{"compound": "Ga vacancy near the interface of Si3N4 on the polar faces of Al0.25Ga0.75N", "system": "in Al0.25Ga0.75N, 3.9 Å from interface 2 (Al0.25Ga0.75N (000-1), N face, against Si3N4), 4 N neighbours", "method": "HSE06 hybrid DFT", "remark": "one site in one model; the defect moves or rebonds away from this site; this method missed its lab check", "vertical transition level relative to the valence band maximum of Al0.25Ga0.75N, q = +4 → +3 [eV]": 1.08, "relaxation energy after the vertical transition from charge +4 to +3 [eV]": 0.80, "mass-weighted distortion ΔQ (+4/+3) [amu^½ Å]": 1.9}